First-principles data

1. Mg6As3P [Ia-3, no. 206]: a search for surface states (r2SCAN) calculated part of the gap that surface states fill 0.07 eV, calculated reach of filled surface states into the gap 0.07 eV, calculated reach of empty surface states into the gap 0.00 eV
2. calcite-type InBO3 [R-3c]: a search for surface states (r2SCAN) calculated part of the gap that surface states fill 0.71 eV, calculated reach of filled surface states into the gap 0.55 eV, calculated reach of empty surface states into the gap 0.16 eV
3. TlGaSe2-type thallium indium disulfide: a search for surface states (r2SCAN) calculated part of the gap that surface states fill 0.00 eV, calculated reach of filled surface states into the gap 0.00 eV, calculated reach of empty surface states into the gap 0.00 eV
4. Ra4In7AlTe16 [Pm]: a search for surface states (r2SCAN+rVV10) (remark: may differ on a face or cut of like energy) calculated part of the gap that surface states fill 0.02 eV, calculated reach of filled surface states into the gap 0.02 eV, calculated reach of empty surface states into the gap 0.00 eV
5. Mg2CaAs2 [P-3m1, no. 164]: a search for surface states (r2SCAN) calculated part of the gap that surface states fill 0.00 eV, calculated reach of filled surface states into the gap 0.00 eV, calculated reach of empty surface states into the gap 0.00 eV
6. α-gallium orthophosphate, face: (0 1 2), atoms: as cut: a search for surface states (r2SCAN) calculated part of the gap that surface states fill 5.26 eV, calculated reach of filled surface states into the gap 2.50 eV, calculated reach of empty surface states into the gap 2.77 eV
7. cadmium germanium nitride [I-42d, no. 122]: a search for surface states (r2SCAN) (remark: may differ on a face or cut of like energy) calculated part of the gap that surface states fill 0.16 eV, calculated reach of filled surface states into the gap 0.16 eV, calculated reach of empty surface states into the gap 0.00 eV
8. Al4CdHgTe8 [C2, no. 5]: a search for surface states (r2SCAN+rVV10) calculated part of the gap that surface states fill 0.53 eV, calculated reach of filled surface states into the gap 0.31 eV, calculated reach of empty surface states into the gap 0.21 eV
9. Cu2SrGeSe2S2 [P3_121, no. 152]: a search for surface states (r2SCAN) calculated part of the gap that surface states fill 0.01 eV, calculated reach of filled surface states into the gap 0.01 eV, calculated reach of empty surface states into the gap 0.00 eV
10. SiTe3O8 [Ia-3, no. 206]: a search for surface states (r2SCAN) (remark: a learned potential puts a cut that couldn't be used 0.29 J/m² lower) calculated part of the gap that surface states fill 2.18 eV, calculated reach of filled surface states into the gap 1.32 eV, calculated reach of empty surface states into the gap 0.86 eV
11. InSe [Pnnm]: a search for surface states (r2SCAN) calculated part of the gap that surface states fill 0.04 eV, calculated reach of filled surface states into the gap 0.04 eV, calculated reach of empty surface states into the gap 0.00 eV
12. chalcopyrite zinc silicon phosphide [I-42d, no. 122]: a search for surface states (r2SCAN) calculated part of the gap that surface states fill 0.56 eV, calculated reach of filled surface states into the gap 0.00 eV, calculated reach of empty surface states into the gap 0.56 eV
13. magnesium indium telluride [I-4, no. 82]: a search for surface states (r2SCAN+rVV10) (remark: may differ on a face or cut of like energy) calculated part of the gap that surface states fill 0.50 eV, calculated reach of filled surface states into the gap 0.50 eV, calculated reach of empty surface states into the gap 0.00 eV
14. BeSi4O9 [C2, no. 5], face: (0 0 1), atoms: as cut: a search for surface states (r2SCAN) calculated part of the gap that surface states fill 6.32 eV, calculated reach of filled surface states into the gap 2.19 eV, calculated reach of empty surface states into the gap 4.13 eV
15. indium disilicate [C2/m, no. 12], face: (1 1 0), atoms: as cut: a search for surface states (r2SCAN) calculated part of the gap that surface states fill 1.24 eV, calculated reach of filled surface states into the gap 0.31 eV, calculated reach of empty surface states into the gap 0.93 eV
16. Al3MgGeAsTe2 [P2_1, no. 4]: a search for surface states (r2SCAN) calculated part of the gap that surface states fill 0.17 eV, calculated reach of filled surface states into the gap 0.04 eV, calculated reach of empty surface states into the gap 0.13 eV